Mg6HfS8 in Fm-3m by r2SCAN + SOC -> valence split off energy 0.15 eV, valence spin splitting 0.00 meV, valence spin splitting coefficient α 0.00 eV Å, conduction spin splitting 0.00 meV, conduction spin splitting coefficient α 0.00 eV Å
Zn2AsAt in I-42d by r2SCAN + SOC -> valence split off energy 1.31 eV, valence spin splitting 0.00 meV, conduction spin splitting 0.00 meV
Zn$_{3}$Cs$_{2}$S$_{4}$ in Ibam by r2SCAN + SOC -> valence split off energy 0.093 eV, valence spin splitting 0.00 meV, valence spin splitting coefficient α 0.00 eV Å, conduction spin splitting 0.00 meV, conduction spin splitting coefficient α 0.00 eV Å
ordered AgI$_{0.25}$Cl$_{0.75}$ in I-42m by r2SCAN + SOC -> valence split off energy 0.086 eV, valence spin splitting 0.00 meV, valence spin splitting coefficient α 0.10 eV Å, conduction spin splitting 0.00 meV
Ta$_{2}$Sr$_{2}$O$_{7}$ in Fd-3m by r2SCAN + SOC -> valence split off energy 0.020 eV, valence spin splitting 0.00 meV, valence spin splitting coefficient α 0.00 eV Å, conduction spin splitting 0.00 meV, conduction spin splitting coefficient α 0.00 eV Å
U$_{3}$CaTl$_{4}$O$_{12}$ in Im-3m by r2SCAN + SOC -> valence split off energy 0.11 eV, valence spin splitting 0.00 meV, valence spin splitting coefficient α 0.00 eV Å, conduction spin splitting 0.00 meV, conduction spin splitting coefficient α 0.00 eV Å
Cd$_{2}$Ge$_{2}$As$_{3}$P in C2 by r2SCAN + SOC -> valence split off energy 0.26 eV, valence spin splitting 7 meV, valence spin splitting coefficient α 0.48 eV Å, conduction spin splitting 0.00 meV, conduction spin splitting coefficient α 0.37 eV Å
HfBa$_{2}$Se$_{2}$S$_{2}$ in I4/mmm by r2SCAN + SOC -> valence split off energy 0.40 eV, valence spin splitting 0.00 meV, valence spin splitting coefficient α 0.00 eV Å, conduction spin splitting 0.00 meV, conduction spin splitting coefficient α 0.00 eV Å
AcBrClF in R3m by r2SCAN + SOC -> valence split off energy 0.54 eV, valence spin splitting 5 meV, valence spin splitting coefficient α 0.10 eV Å, conduction spin splitting 0.00 meV
ZrHfBa$_{2}$Se$_{6}$ in Fm-3m by r2SCAN + SOC -> valence split off energy 0.22 eV, valence spin splitting 0.00 meV, valence spin splitting coefficient α 0.00 eV Å, conduction split off energy 0.13 eV, conduction spin splitting 0.00 meV
Cu2InAlTe4 in I-4 by r2SCAN + SOC -> valence split off energy 0.50 eV, valence spin splitting 0.00 meV, conduction spin splitting 0.00 meV, conduction spin splitting coefficient α 0.11 eV Å
HgLu$_{2}$S$_{4}$ in Fd-3m by r2SCAN + SOC -> valence split off energy 0.069 eV, valence spin splitting 0.00 meV, valence spin splitting coefficient α 0.00 eV Å, conduction spin splitting 0.00 meV, conduction spin splitting coefficient α 0.00 eV Å
GaZn$_{2}$LiSe$_{4}$ in I-42m by r2SCAN + SOC -> valence split off energy 0.38 eV, valence spin splitting 0.00 meV, valence spin splitting coefficient α 0.09 eV Å, conduction spin splitting 0.00 meV
CdSrBaAsP in Cmc2$_{1}$ by r2SCAN + SOC -> valence split off energy 0.14 eV, valence spin splitting 0.00 meV, valence spin splitting coefficient α 0.23 eV Å, conduction spin splitting 0.00 meV
Ca$_{3}$SeS$_{2}$ in Immm by r2SCAN + SOC -> valence split off energy 0.22 eV, valence spin splitting 0.00 meV, valence spin splitting coefficient α 0.00 eV Å, conduction spin splitting 0.00 meV, conduction spin splitting coefficient α 0.00 eV Å
zinc-blende BP by r2SCAN + SOC -> valence split off energy 0.040 eV, valence spin splitting 0.00 meV, conduction spin splitting 0.00 meV